Formula & Symmetry & Theory & Result \\
\hline
Tl3YBi2Te6 & C2/m & r²SCAN+rVV10 & electrons per atom (filled shells, Tl 6s) 1.9; band centre from the valence band top (filled shells, Tl 6s) -5.06 eV; electrons per atom (filled shells, Tl 6p) 1.1; electrons per atom (filled shells, Y 4d) 1.8; electrons per atom (filled shells, Bi 6s) 2.0; band centre from the valence band top (filled shells, Bi 6s) -10.99 eV \\
tetragonal La$_3$Cr$_2$N$_6$ & I4/mmm, #139 & r2SCAN meta-GGA & density 6.77 g/cm³ \\
monoclinic Nb$_2$V$_4$C$_3$S$_3$ & C2/c, #15 & r2SCAN meta-GGA & mean Bader basin volume (Nb) 11.7 Å³; mean Bader basin volume (V) 8.7 Å³; mean Bader basin volume (C) 11.5 Å³; mean Bader basin volume (S) 18.2 Å³ \\
Mn(HSO4)2 & P21/c & r²SCAN+U & hole mass (along a) 3.7 m_e \\
orthorhombic Ba$_2$InCrTe$_5$ & Cmc2$_1$, #36 & r²SCAN+rVV10 & nearest neighbours (In–Te) 2.71 Å; nearest neighbours (Cr–Te) 2.78 Å; nearest neighbours (Ba–Te) 3.40 Å \\
monoclinic NiV$_2$Se$_4$ & C2/m, #12 & r2SCAN meta-GGA & magnetic moment 0.00 μB per atom \\
hexagonal Sr$_4$Mn$_3$Ge$_3$O$_{15}$ & P6$_3$/m, #176 & r²SCAN+U & electrons per atom (filled shells, Mn 3d) 4.9; band centre from the Fermi level (filled shells, Mn 3d) -4.29 eV; electrons per atom (filled shells, Ge 4s) 0.5; band centre from the Fermi level (filled shells, Ge 4s) -8.40 eV; electrons per atom (filled shells, Ge 4p) 1.0; band centre from the Fermi level (filled shells, Ge 4p) -5.46 eV \\
monoclinic BaSr$_5$O$_6$ & C2/m, #12 & r2SCAN meta-GGA & mean Bader charge (Ba) 1.45 e; mean Bader charge (Sr) 1.54 e; mean Bader charge (O) -1.52 e \\
RuNiYb$_2$O$_6$ & C2/m, No. 12 & r²SCAN+U & site moments (Yb) 0.68 μB; site moments (Ni) -1.64 μB; site moments (Ru) 1.36 μB \\
orthorhombic Co$_6$Ni$_5$Rh & Cmmm, #65 & r2SCAN meta-GGA & volume 11.0 Å³ per atom \\
rhombohedral KCeON & R3m, #160 & r2SCAN meta-GGA & volume 17.8 Å³ per atom \\
orthorhombic Ca$_3$Zn$_2$Al$_9$ & Immm, #71 & r2SCAN meta-GGA & unscreened plasma energy of free electrons 4.32 eV; least unscreened plasma energy over polarisations 3.96 eV; lowest plasmon 13.50 eV; plasmonic quality −ε1/ε2 at 633 nm 0.09; sunlight absorbed by an opaque piece 34 %; daylight through a 10 nm film 14 % \\